Relaxed structures from a DFT study of Ir on Si's site at the perfect screw dislocation in Si (Fd-3m)

They can include metastable forms and reference structures, such as a clean host or a free molecule. Learned potentials proposed many of the starting structures, and made any amorphous part.

The defect in the dipole's cell (IrSi575, net moment 1 μB), relaxed in r2SCAN:
576
Lattice="20.3435 -18.8596 1.9249 19.8426 18.8596 -1.9245 0 0 15.3992" pbc="T T T"
Si 28.89 9.812 -0.949
Si 13.277 8.978 -0.694
Si 26.658 9.065 -0.722
Si 13.276 6.62 -0.629
Si 15.499 9.778 -0.553
Si 24.409 13.007 -0.569
Si 17.762 5.878 -0.462
Si 24.441 5.922 -0.527
Si 19.971 9.04 -0.491
Si 22.193 9.842 -0.531
Si 15.492 12.137 -0.516
Si 22.185 12.202 -0.479
Si 19.982 6.682 -0.449
Si 17.713 12.935 -0.44
Si 17.792 3.523 -0.322
Si 17.683 15.291 -0.3
Si 19.899 16.103 -0.283
Si 13.57 -0.451 0.046
Si 15.735 0.366 -0.031
Si 39.049 0.379 0.024
Si 19.847 18.456 -0.034
Si 5.595 0.439 0.083
Si 28.801 0.496 0.297
Si 13.503 -2.811 0.358
Si 5.487 2.785 0.359
Si 34.525 3.466 0.401
Si 26.835 -2.729 0.49
Si 32.309 2.638 0.526
Si 11.318 -3.701 0.644
Si 7.718 3.511 0.606
Si 11.305 -6.021 0.72
Si 7.71 5.887 0.698
Si 29.132 -6.692 0.808
Si 30.018 6.663 0.857
Si 30.021 9.024 0.927
Si 9.053 -6.688 1.048
Si 9.924 6.657 1.043
Si 9.923 9.023 0.959
Si 31.337 -5.91 1.152
Si 27.775 5.973 1.186
Si 12.152 9.783 1.187
Si 25.546 9.846 1.246
Si 31.177 -3.55 1.337
Si 12.204 2.68 1.345
Si 27.774 3.644 1.27
Si 14.407 5.851 1.341
Si 25.543 12.211 1.306
Si 6.759 -2.665 1.381
Si 16.63 6.649 1.437
Si 23.326 6.702 1.409
Si 16.621 9.006 1.388
Si 23.318 9.061 1.376
Si 18.843 9.807 1.433
Si 14.365 12.924 1.393
Si 4.54 -3.489 1.506
Si 25.576 2.781 1.531
Si 14.424 3.491 1.489
Si 21.106 5.902 1.482
Si 18.832 12.164 1.479
Si 21.051 12.967 1.469
Si 33.458 -2.816 1.587
Si 10.285 -0.549 1.602
Si 18.918 2.735 1.636
Si 21.131 3.544 1.615
Si 21.02 15.322 1.612
Si 25.516 0.422 1.845
Si 33.437 -0.469 1.852
Si 23.349 -0.388 1.912
Si 35.671 0.347 1.933
Si 2.195 0.415 1.913
Si 12.404 0.356 1.88
Si 18.991 0.384 1.901
Si 16.783 -0.43 1.951
Si 6.675 -0.34 2.03
Si 19.153 -16.127 2.19
Si 21.365 -15.311 2.207
Si 21.289 -3.54 2.2
Si 16.833 -2.784 2.182
Si 23.506 -2.732 2.239
Si 21.346 -12.955 2.335
Si 19.089 -6.7 2.333
Si 21.308 -5.895 2.34
Si 14.62 -3.589 2.288
Si 35.649 2.696 2.278
Si 4.362 3.577 2.285
Si 16.881 -12.222 2.378
Si 23.564 -12.153 2.406
Si 16.875 -9.863 2.425
Si 23.562 -9.795 2.434
Si 19.097 -9.058 2.38
Si 14.63 -5.944 2.419
Si 28.113 -3.524 2.436
Si 14.658 -13.029 2.472
Si 25.781 -6.639 2.49
Si 10.152 -2.773 2.511
Si 12.413 -9.093 2.627
Si 25.781 -8.992 2.566
Si 12.415 -6.743 2.631
Si 31.163 3.469 2.572
Si 28.012 -5.877 2.667
Si 8.813 2.869 2.652
Si 31.153 5.837 2.706
Si 28.873 0.447 2.843
Si 8.71 0.563 2.93
Si 28.893 9.825 2.906
Si 7.932 -5.868 3.039
Si 11.058 5.854 3.035
Si 32.488 -6.721 3.092
Si 28.937 2.791 3.102
Si 26.664 9.065 3.148
Si 7.944 -3.499 3.157
Ir 30.15 -2.64 3.189
Si 11.06 3.487 3.179
Si 13.28 6.645 3.225
Si 26.669 6.704 3.162
Si 13.271 9.01 3.155
Si 24.444 5.924 3.329
Si 15.498 9.789 3.296
Si 22.19 9.835 3.315
Si 15.486 12.146 3.328
Si 24.405 12.997 3.269
Si 17.756 5.87 3.384
Si 19.977 6.676 3.396
Si 19.968 9.033 3.355
Si 22.183 12.194 3.367
Si 17.708 12.943 3.41
Si 34.674 -3.578 3.465
Si 3.388 -2.72 3.487
Si 15.564 2.701 3.47
Si 17.781 3.513 3.522
Si 24.465 3.566 3.456
Si 17.678 15.3 3.547
Si 36.897 -2.784 3.561
Si 22.252 2.762 3.559
Si 19.893 16.107 3.57
Si 26.796 -0.361 3.705
Si 3.24 -0.378 3.827
Si 36.867 -0.43 3.799
Si 15.606 0.358 3.826
Si 22.301 0.41 3.825
Si 39.076 0.383 3.845
Si 19.829 18.458 3.839
Si 13.381 -0.458 3.927
Si 20.109 -0.404 3.853
Si 5.405 0.437 3.901
Si 32.509 0.383 3.907
Si 22.496 -16.093 4.105
Si 18.026 -15.35 4.148
Si 17.957 -3.569 4.12
Si 20.171 -2.756 4.095
Si 24.705 -3.492 4.201
Si 13.489 -2.803 4.206
Si 5.474 2.797 4.21
Si 18.006 -12.991 4.282
Si 24.691 -12.927 4.333
Si 20.226 -12.182 4.269
Si 20.222 -9.822 4.306
Si 22.445 -9.017 4.344
Si 15.755 -6.727 4.331
Si 22.443 -6.656 4.288
Si 17.974 -5.924 4.253
Si 26.971 -2.687 4.29
Si 30.448 -0.586 4.31
Si 34.529 3.496 4.267
Si 13.539 -12.246 4.443
Si 15.757 -9.084 4.366
Si 24.668 -5.852 4.377
Si 32.308 2.701 4.421
Si 26.914 -12.141 4.501
Si 13.538 -9.892 4.505
Si 26.917 -9.782 4.509
Si 11.257 -3.527 4.458
Si 7.659 3.69 4.491
Si 11.264 -5.902 4.556
Si 7.673 6.01 4.562
Si 29.144 -9.016 4.75
Si 29.154 -6.651 4.658
Si 30.023 6.646 4.697
Si 9.929 9.043 4.803
Si 30.02 9.01 4.769
Si 9.049 -6.67 4.905
Si 9.923 6.681 4.885
Si 31.377 -5.884 4.959
Si 31.352 -3.517 4.986
Si 27.811 5.865 5.036
Si 12.147 9.825 5.039
Si 27.831 3.485 5.133
Si 25.531 9.867 5.091
Si 6.768 -2.697 5.201
Si 12.214 2.65 5.222
Si 14.406 5.837 5.185
Si 16.622 9.004 5.234
Si 23.312 9.063 5.226
Si 25.528 12.222 5.158
Si 14.371 12.933 5.248
Si 4.547 -3.505 5.343
Si 14.432 3.474 5.341
Si 21.099 5.904 5.33
Si 16.63 6.644 5.286
Si 23.318 6.704 5.256
Si 18.845 9.806 5.28
Si 18.836 12.164 5.323
Si 21.058 12.97 5.316
Si 33.579 -2.785 5.406
Si 25.595 2.772 5.378
Si 8.69 0.534 5.451
Si 18.91 2.737 5.48
Si 21.122 3.548 5.459
Si 21.032 15.327 5.456
Si 6.571 -0.372 5.734
Si 33.679 -0.431 5.735
Si 18.971 0.384 5.724
Si 25.712 0.426 5.652
Si 16.781 -0.433 5.753
Si 23.482 -0.378 5.75
Si 2.194 0.414 5.811
Si 35.842 0.375 5.79
Si 12.3 0.324 5.873
Si 19.165 -16.125 6.033
Si 21.319 -3.529 6.042
Si 16.826 -2.784 6.02
Si 21.377 -15.314 6.051
Si 14.615 -3.594 6.131
Si 23.548 -2.722 6.077
Si 35.684 2.713 6.122
Si 4.358 3.575 6.14
Si 21.356 -12.957 6.181
Si 16.888 -12.207 6.231
Si 19.103 -9.047 6.232
Si 19.097 -6.691 6.186
Si 21.318 -5.885 6.19
Si 14.667 -13.008 6.333
Si 23.575 -12.152 6.255
Si 16.881 -9.851 6.277
Si 23.57 -9.794 6.283
Si 25.798 -6.643 6.341
Si 14.63 -5.949 6.259
Si 12.407 -9.091 6.448
Si 25.797 -9.007 6.412
Si 12.407 -6.733 6.433
Si 28.047 -3.481 6.382
Si 8.822 2.758 6.357
Si 28.022 -5.85 6.522
Si 10.16 -2.883 6.504
Si 31.13 3.486 6.461
Si 31.139 5.853 6.568
Si 28.89 9.812 6.748
Si 10.266 -0.577 6.779
Si 30.397 -0.541 6.778
Si 7.915 -5.864 6.896
Si 11.042 5.853 6.874
Si 32.48 -6.663 6.953
Si 7.912 -3.498 7.035
Si 30.289 -2.857 6.95
Si 11.03 3.484 6.998
Si 26.659 6.716 6.96
Si 13.274 8.99 6.984
Si 26.657 9.066 6.968
Si 28.921 2.759 7.098
Si 13.274 6.629 7.059
Si 15.498 9.781 7.143
Si 24.408 13.006 7.129
Si 17.762 5.879 7.235
Si 24.443 5.92 7.168
Si 19.982 6.682 7.248
Si 19.97 9.04 7.207
Si 22.193 9.842 7.167
Si 15.494 12.138 7.175
Si 22.184 12.201 7.22
Si 34.702 -3.575 7.319
Si 3.408 -2.722 7.329
Si 15.581 2.708 7.327
Si 24.46 3.563 7.294
Si 17.715 12.936 7.257
Si 36.914 -2.778 7.425
Si 22.246 2.762 7.397
Si 17.792 3.523 7.375
Si 17.696 15.29 7.399
Si 19.907 16.103 7.418
Si 32.43 0.342 7.628
Si 22.296 0.408 7.624
Si 13.57 -0.452 7.744
Si 3.37 -0.378 7.684
Si 20.088 -0.403 7.676
Si 26.682 -0.371 7.708
Si 36.88 -0.429 7.702
Si 15.734 0.366 7.666
Si 39.067 0.388 7.721
Si 19.853 18.455 7.667
Si 5.594 0.44 7.781
Si 20.169 -2.754 7.93
Si 22.49 -16.092 7.965
Si 18.049 -15.332 7.993
Si 17.953 -3.562 7.961
Si 28.789 0.55 8.043
Si 18.019 -12.979 8.129
Si 20.236 -12.175 8.114
Si 22.443 -6.66 8.138
Si 17.967 -5.919 8.1
Si 24.657 -3.501 8.076
Si 13.502 -2.811 8.055
Si 5.486 2.785 8.057
Si 34.536 3.482 8.105
Si 24.692 -12.929 8.192
Si 20.227 -9.82 8.154
Si 15.753 -9.079 8.217
Si 22.448 -9.017 8.192
Si 15.747 -6.722 8.181
Si 24.665 -5.859 8.225
Si 26.879 -2.698 8.211
Si 32.32 2.664 8.241
Si 13.529 -12.227 8.297
Si 11.317 -3.702 8.342
Si 7.718 3.51 8.304
Si 26.906 -12.126 8.398
Si 13.525 -9.863 8.353
Si 26.911 -9.775 8.386
Si 11.305 -6.021 8.418
Si 7.711 5.884 8.396
Si 29.147 -6.661 8.517
Si 29.145 -9.026 8.604
Si 30.017 6.673 8.557
Si 30.022 9.031 8.627
Si 9.053 -6.688 8.745
Si 9.925 6.655 8.74
Si 9.925 9.018 8.655
Si 31.362 -5.893 8.871
Si 27.764 6.008 8.88
Si 12.16 9.762 8.88
Si 25.546 9.844 8.942
Si 31.36 -3.525 8.986
Si 12.204 2.681 9.043
Si 27.755 3.691 8.96
Si 14.405 5.854 9.032
Si 25.543 12.21 9.004
Si 6.756 -2.667 9.081
Si 16.63 6.65 9.135
Si 23.327 6.702 9.104
Si 16.619 9.007 9.086
Si 23.318 9.061 9.074
Si 18.842 9.807 9.132
Si 14.376 12.913 9.095
Si 4.537 -3.49 9.207
Si 25.571 2.794 9.23
Si 14.423 3.494 9.184
Si 21.106 5.902 9.179
Si 18.829 12.164 9.179
Si 21.049 12.966 9.169
Si 33.587 -2.798 9.254
Si 10.284 -0.549 9.301
Si 18.918 2.736 9.333
Si 21.131 3.544 9.31
Si 21.015 15.32 9.319
Si 25.504 0.434 9.537
Si 33.5 -0.453 9.555
Si 16.783 -0.429 9.648
Si 23.339 -0.381 9.61
Si 2.198 0.414 9.613
Si 12.404 0.356 9.578
Si 18.991 0.385 9.597
Si 35.717 0.363 9.635
Si 6.672 -0.341 9.729
Si 19.162 -16.12 9.889
Si 21.372 -15.305 9.906
Si 21.28 -3.538 9.894
Si 16.834 -2.783 9.875
Si 23.49 -2.724 9.933
Si 21.351 -12.95 10.034
Si 19.09 -6.698 10.032
Si 21.308 -5.893 10.038
Si 14.621 -3.587 9.984
Si 35.663 2.707 9.979
Si 4.362 3.573 9.984
Si 16.887 -12.215 10.078
Si 23.569 -12.147 10.105
Si 16.878 -9.857 10.125
Si 23.568 -9.789 10.133
Si 19.099 -9.054 10.079
Si 14.631 -5.942 10.117
Si 14.665 -13.017 10.173
Si 25.792 -6.625 10.197
Si 10.152 -2.774 10.21
Si 12.414 -9.089 10.326
Si 25.787 -8.981 10.267
Si 12.416 -6.74 10.33
Si 28.043 -3.491 10.256
Si 31.158 3.488 10.277
Si 28.028 -5.859 10.382
Si 8.812 2.866 10.351
Si 31.154 5.851 10.408
Si 28.796 0.573 10.54
Si 8.708 0.561 10.63
Si 28.892 9.829 10.606
Si 7.932 -5.869 10.737
Si 11.058 5.849 10.733
Si 32.507 -6.751 10.79
Si 28.908 2.877 10.805
Si 7.944 -3.499 10.856
Si 30.246 -2.767 10.918
Si 11.06 3.483 10.877
Si 13.282 6.635 10.923
Si 26.663 6.715 10.866
Si 13.275 8.995 10.856
Si 26.662 9.072 10.851
Si 24.441 5.929 11.03
Si 15.499 9.783 10.999
Si 22.191 9.834 11.014
Si 15.486 12.141 11.037
Si 24.406 12.994 10.969
Si 17.756 5.871 11.083
Si 19.977 6.675 11.095
Si 19.967 9.033 11.055
Si 22.183 12.193 11.067
Si 17.706 12.941 11.115
Si 34.709 -3.592 11.168
Si 3.385 -2.723 11.191
Si 15.563 2.704 11.168
Si 17.782 3.514 11.221
Si 24.459 3.574 11.156
Si 36.92 -2.786 11.267
Si 22.248 2.767 11.259
Si 17.666 15.296 11.267
Si 19.885 16.104 11.281
Si 26.761 -0.338 11.415
Si 3.239 -0.382 11.53
Si 36.882 -0.432 11.506
Si 15.606 0.36 11.524
Si 22.293 0.417 11.525
Si 39.086 0.383 11.549
Si 19.827 18.455 11.546
Si 13.381 -0.457 11.626
Si 20.102 -0.401 11.552
Si 5.404 0.433 11.602
Si 32.501 0.357 11.585
Si 22.496 -16.095 11.805
Si 18.036 -15.343 11.848
Si 17.948 -3.568 11.817
Si 20.157 -2.754 11.789
Si 30.379 -0.55 11.847
Si 24.631 -3.489 11.917
Si 13.491 -2.802 11.904
Si 5.472 2.792 11.91
Si 18.01 -12.986 11.982
Si 24.688 -12.933 12.032
Si 20.23 -12.18 11.968
Si 20.222 -9.822 12.006
Si 22.443 -9.018 12.044
Si 15.754 -6.725 12.03
Si 22.437 -6.659 11.987
Si 17.972 -5.923 11.951
Si 26.847 -2.668 12.029
Si 34.522 3.487 11.964
Si 13.541 -12.239 12.143
Si 15.758 -9.082 12.066
Si 24.658 -5.851 12.078
Si 32.3 2.681 12.109
Si 26.91 -12.151 12.2
Si 13.539 -9.886 12.205
Si 26.91 -9.796 12.207
Si 11.258 -3.525 12.157
Si 7.657 3.683 12.191
Si 11.265 -5.9 12.255
Si 7.669 6.002 12.262
Si 29.143 -6.687 12.369
Si 30.02 6.652 12.399
Si 29.138 -9.045 12.451
Si 9.927 9.021 12.506
Si 30.019 9.015 12.471
Si 9.049 -6.668 12.605
Si 9.921 6.664 12.586
Si 31.395 -6.024 12.697
Si 27.805 5.883 12.746
Si 31.403 -3.707 12.773
Si 27.816 3.509 12.849
Si 12.154 9.774 12.756
Si 25.532 9.866 12.797
Si 6.769 -2.698 12.901
Si 12.214 2.65 12.923
Si 14.407 5.837 12.889
Si 16.622 9.002 12.937
Si 23.312 9.064 12.927
Si 25.529 12.222 12.86
Si 4.548 -3.507 13.044
Si 14.433 3.473 13.043
Si 21.097 5.906 13.031
Si 16.631 6.642 12.987
Si 23.317 6.706 12.959
Si 18.846 9.805 12.981
Si 18.837 12.163 13.026
Si 14.362 12.917 12.958
Si 21.058 12.969 13.016
Si 33.582 -2.817 13.095
Si 25.584 2.783 13.083
Si 8.689 0.532 13.152
Si 18.909 2.738 13.18
Si 21.121 3.55 13.161
Si 21.032 15.326 13.16
Si 33.658 -0.458 13.417
Si 6.572 -0.373 13.435
Si 18.97 0.385 13.426
Si 25.69 0.438 13.366
Si 16.779 -0.431 13.453
Si 23.463 -0.374 13.453
Si 2.192 0.41 13.514
Si 35.824 0.357 13.486
Si 12.301 0.324 13.574
Si 19.167 -16.126 13.734
Si 21.279 -3.531 13.745
Si 16.825 -2.783 13.721
Si 21.378 -15.317 13.752
Si 14.614 -3.592 13.832
Si 23.49 -2.719 13.785
Si 35.675 2.698 13.819
Si 4.355 3.569 13.841
Si 21.354 -12.96 13.882
Si 16.884 -12.213 13.93
Si 19.098 -9.052 13.931
Si 19.09 -6.694 13.885
Si 21.309 -5.888 13.889
Si 14.662 -13.015 14.032
Si 23.572 -12.158 13.955
Si 16.877 -9.855 13.977
Si 23.564 -9.801 13.982
Si 25.782 -6.658 14.037
Si 14.63 -5.948 13.959
Si 12.407 -9.089 14.149
Si 25.789 -9.02 14.109
Si 12.407 -6.732 14.133
Si 27.997 -3.504 14.055
Si 8.822 2.756 14.059
Si 28.003 -5.872 14.22
Si 10.162 -2.883 14.204
Si 31.126 3.475 14.151
Si 31.136 5.845 14.264
Si 30.364 -0.61 14.359
Si 10.267 -0.577 14.479
Si 7.915 -5.864 14.597
Si 30.24 -2.921 14.615
Si 11.042 5.849 14.578
Si 32.49 -6.734 14.685
Si 7.914 -3.498 14.736
Si 11.03 3.48 14.7
Si 26.66 6.712 14.676
Si 28.923 2.73 14.789
Si 3.408 -2.723 15.03
Si 15.581 2.708 15.029
Si 24.457 3.566 15.003
Si 34.64 -3.591 15.052
Si 36.87 -2.788 15.141
Si 22.243 2.764 15.101
Si 32.386 0.308 15.287
Si 22.292 0.41 15.333
Si 3.371 -0.378 15.386
Si 20.085 -0.403 15.38
Si 26.673 -0.39 15.405
Si 36.855 -0.437 15.406
Si 20.158 -2.755 15.642
Si 22.487 -16.095 15.667
Si 18.041 -15.342 15.692
Si 17.945 -3.563 15.667
Si 18.013 -12.987 15.829
Si 20.23 -12.183 15.814
Si 22.432 -6.669 15.836
Si 17.965 -5.921 15.802
Si 24.621 -3.516 15.755
Si 24.687 -12.935 15.892
Si 20.221 -9.827 15.854
Si 15.751 -9.083 15.917
Si 22.441 -9.025 15.892
Si 15.745 -6.725 15.882
Si 24.651 -5.872 15.921
Si 13.525 -12.233 15.996
Si 26.901 -12.136 16.098
Si 13.523 -9.868 16.053
Si 26.902 -9.787 16.084
Si 29.136 -9.05 16.301
